DFT results

Task: estimate the r²SCAN result for the point defect Bi(Be) in bromellite (beryllium oxide).
Answer: Bi local moment for q = -4 (PAW sphere) 0.46 μ_B